First-principles data

r2SCAN meta-GGA gives SiO2 (silica) in I-42d, No. 122 a maximum thickness-mode coupling k_t² for longitudinal bulk acoustic waves of 0.7 %, a piezoelectric charge coefficient d33 along the direction of its maximum of 2.3 pC/N, a piezoelectric coefficient e33 along the direction of its maximum of 0.13 C m⁻², a largest thin-film transverse piezoelectric coefficient e31,f of 0.21 C m⁻², a maximum piezoelectric voltage constant g33 of 68.6 mV m/N and a maximum piezoelectric energy-harvesting FOM (e31,f)²/(ε_0ε_r) of 1.2 GPa.
r2SCAN+rVV10 gives Na3SbSeS3 in R3c a maximum thickness-mode coupling k_t² for longitudinal bulk acoustic waves of 10.4 %, a piezoelectric charge coefficient d33 along the direction of its maximum of 22.3 pC/N, a piezoelectric coefficient e33 along the direction of its maximum of 0.67 C m⁻², a largest thin-film transverse piezoelectric coefficient e31,f of 0.29 C m⁻², a maximum piezoelectric voltage constant g33 of 195.7 mV m/N and a maximum piezoelectric energy-harvesting FOM (e31,f)²/(ε_0ε_r) of 0.9 GPa.
r2SCAN+rVV10 gives NaSnBr3 (sodium tin bromide) in R3c, No. 161 a maximum thickness-mode coupling k_t² for longitudinal bulk acoustic waves of 42.8 %, a piezoelectric coefficient e33 along the direction of its maximum of 1.55 C m⁻², a largest thin-film transverse piezoelectric coefficient e31,f of 1.17 C m⁻², a maximum piezoelectric voltage constant g33 of 426.6 mV m/N, a maximum piezoelectric energy-harvesting FOM (e31,f)²/(ε_0ε_r) of 4.3 GPa and a hydrostatic piezoelectric coefficient dh of 90.7 pC/N.
r2SCAN meta-GGA predicts that Mg3N4W in Pmn21, No. 31 has a maximum thickness-mode coupling k_t² for longitudinal bulk acoustic waves of 11.0 %, a piezoelectric charge coefficient d33 along the direction of its maximum of 14.4 pC/N, a piezoelectric coefficient e33 along the direction of its maximum of 1.33 C m⁻², a largest thin-film transverse piezoelectric coefficient e31,f of 1.26 C m⁻², a maximum piezoelectric voltage constant g33 of 127.9 mV m/N and a maximum piezoelectric energy-harvesting FOM (e31,f)²/(ε_0ε_r) of 16.1 GPa.
a symmetry test for piezoelectricity predicts that Ba3Zn7O10 in Pnnm has a maximum thickness-mode coupling k_t² for longitudinal bulk acoustic waves of 0.0 %, a piezoelectric charge coefficient d33 along the direction of its maximum of 0.0 pC/N, an absolute c-axis piezoelectric strain coefficient d33 of 0.0 pC/N, a piezoelectric coefficient e33 along the direction of its maximum of 0.00 C m⁻², a largest thin-film transverse piezoelectric coefficient e31,f of 0.00 C m⁻² and a maximum piezoelectric voltage constant g33 of 0.0 mV m/N.
r2SCAN+rVV10 predicts that ordered K0.5Na0.5SnCl3 in R3, No. 146 has a maximum thickness-mode coupling k_t² for longitudinal bulk acoustic waves of 25.4 %, a piezoelectric coefficient e33 along the direction of its maximum of 0.78 C m⁻², a largest thin-film transverse piezoelectric coefficient e31,f of 0.79 C m⁻², a maximum piezoelectric energy-harvesting FOM (e31,f)²/(ε_0ε_r) of 4.4 GPa, a hydrostatic piezoelectric coefficient dh of 19.8 pC/N and a maximum thickness-shear electromechanical coupling coefficient k² of 41.1 %.
r2SCAN meta-GGA gives VO2F in Cc a maximum thickness-mode coupling k_t² for longitudinal bulk acoustic waves of 50.0 %, a piezoelectric charge coefficient d33 along the direction of its maximum of 45.8 pC/N, a piezoelectric coefficient e33 along the direction of its maximum of 2.15 C m⁻², a largest thin-film transverse piezoelectric coefficient e31,f of 2.52 C m⁻², a maximum piezoelectric voltage constant g33 of 295.4 mV m/N and a maximum piezoelectric energy-harvesting FOM (e31,f)²/(ε_0ε_r) of 13.4 GPa.
r2SCAN meta-GGA gives Zn(OH)2·H2O in R3, No. 146 a maximum thickness-mode coupling k_t² for longitudinal bulk acoustic waves of 7.9 %, a piezoelectric coefficient e33 along the direction of its maximum of 0.38 C m⁻², a largest thin-film transverse piezoelectric coefficient e31,f of 0.43 C m⁻² and a maximum piezoelectric voltage constant g33 of 405.7 mV m/N.
r2SCAN+U, with HSE06's ε∞ predicts that SmFeO3 in R3c has a maximum thickness-mode coupling k_t² for longitudinal bulk acoustic waves of 37.2 %, a maximum piezoelectric voltage constant g33 of 68.5 mV m/N, a maximum piezoelectric energy-harvesting FOM (e31,f)²/(ε_0ε_r) of 10.6 GPa and a maximum thickness-shear electromechanical coupling coefficient k² of 19.4 %.
r2SCAN meta-GGA predicts that Al3N4Y in P63mc, No. 186 has a maximum thickness-mode coupling k_t² for longitudinal bulk acoustic waves of 8.9 %, a piezoelectric charge coefficient d33 along the direction of its maximum of 9.5 pC/N, a piezoelectric coefficient e33 along the direction of its maximum of 1.64 C m⁻², a largest thin-film transverse piezoelectric coefficient e31,f of 1.34 C m⁻², a maximum piezoelectric voltage constant g33 of 81.9 mV m/N and a maximum piezoelectric energy-harvesting FOM (e31,f)²/(ε_0ε_r) of 17.4 GPa.
r2SCAN meta-GGA gives ordered Sc0.25Al0.75N in Pmn21, No. 31 a maximum thickness-mode coupling k_t² for longitudinal bulk acoustic waves of 12.8 %, a piezoelectric charge coefficient d33 along the direction of its maximum of 11.9 pC/N, a piezoelectric coefficient e33 along the direction of its maximum of 2.04 C m⁻², a largest thin-film transverse piezoelectric coefficient e31,f of 1.68 C m⁻², a maximum piezoelectric voltage constant g33 of 87.8 mV m/N and a maximum piezoelectric energy-harvesting FOM (e31,f)²/(ε_0ε_r) of 23.5 GPa.
r2SCAN meta-GGA gives Zr3SiO8 in I-42m a maximum thickness-mode coupling k_t² for longitudinal bulk acoustic waves of 11.6 %, a piezoelectric coefficient e33 along the direction of its maximum of 2.62 C m⁻², a largest thin-film transverse piezoelectric coefficient e31,f of 9.99 C m⁻², a maximum piezoelectric voltage constant g33 of 208.5 mV m/N, a maximum piezoelectric energy-harvesting FOM (e31,f)²/(ε_0ε_r) of 162.0 GPa and a hydrostatic piezoelectric coefficient dh of 0.0 pC/N.